DFT results

crystal	symmetry	case	method	remark	result	observed
Al2ZnAs2Te	Cc	-	HSE06 with spin-orbit coupling where it matters, at 300 K	-	HSE06 hole DOS mass 0.60 m₀	-
Mg2SrB30C6N24	P-3	-	r²SCAN	-	magnetic moment 0.00 μB per atom	-
PrIrGe	P4/nmm	-	r²SCAN	4f moments left out	magnetic moment 0.00 μB per atom	-
Nb6I13F	Cmc21	-	r2SCAN+rVV10	-	shear modulus 11 GPa; E 27 GPa	-
Ir2Ca2NaO7	Cmc21	-	r2SCAN+rVV10	-	atomic volume 11.8 Å³ per atom	-
skutterudite Co2Ge3S3	R-3	(10-11) slab, NM calculation	r²SCAN	-	ionization potential (IP) 4.84 eV	-
Hg4Te3Se	Pmn21	-	r2SCAN+rVV10	-	atomic volume 33.3 Å³ per atom	-
CaGeAs	P21/c	-	r2SCAN+rVV10	-	atomic volume 24.2 Å³ per atom	-
SrCa3Hf4O12	Pm	-	r²SCAN	-	shear modulus 99 GPa; E 249 GPa	-
layered hexagonal MoMgN2	-	-	r²SCAN	-	crystal density 6.39 g/cc; energy relative to competing phases -222 meV atom⁻¹; E_coh 5.30 eV per atom	-
ZnYCaSbO6	Pc	-	HSE06	-	calculated band gap 4.68 eV	-
hafnium germanate	I41/a	ion: Cu, by: interstitial, directions: 1	a search for hops corrected in HSE06 (with a learned potential, which alone relaxed some or all structures)	-	copper interstitial migration energy along the most favorable pathway (HSE06) 0.93 eV	-
Fe7Al	I4/mmm	(114) surface	r²SCAN	-	workfunction 4.78 eV	-
orthorhombic palladium disulfide	-	-	r2SCAN+rVV10	-	crystal density 4.95 g/cc; energy relative to competing phases -30 meV atom⁻¹; E_coh 3.88 eV per atom	density = 4.91 g/cm³
MnReB4	Pmma	(0 0 1) slab	r²SCAN	-	surface energy σ 2.67 J/m²	-
Sc2Zr3Ge5	Cmcm	-	r²SCAN	-	enthalpy of formation -0.88 eV per atom	-